## titanium(II) oxide (TiO) [P-62m], Sr replacing Ti (Sr_Ti) (6-fold site), 1 out of 18
optB88-vdW results
near-Fermi-level density of states (DOS, window half-width ≈ 0.4 eV): 0.212 states/eV per atom

## Y2Ni3ZnGe4 (yttrium nickel zinc germanide) [P-4m2]
hybrid DFT (HSE06) results
near-Fermi-level density of states (DOS, window half-width ≈ 0.4 eV): 0.296 states/eV per atom